| Formula | Space group | Method | Result |
|---|---|---|---|
| AgZnAlF6 | P-31c, #163 | DFT (r2SCAN) | m*_DOS (electrons) 0.54 m_e; effective density of states for electrons at T = 300 K 1e+19 per cm³; CB1–CB2 separation 1.33 eV; hole effective mass 6.5 m_e; density of states effective mass of holes 23 m_e; valence band effective density of states N_v at 300 K 2.8e+21 per cm³ |
| Ba3Fe2TiO9 | P63mc, #186 | r²SCAN+U | m*_DOS (electrons) 4.9 m_e; effective density of states for electrons at T = 300 K 2.7e+20 per cm³; spacing of the two lowest conduction bands in the spin channel of the CBM 0.50 eV; hole effective mass 3.9 m_e; density of states effective mass of holes 3.4 m_e; valence band effective density of states N_v at 300 K 1.6e+20 per cm³ |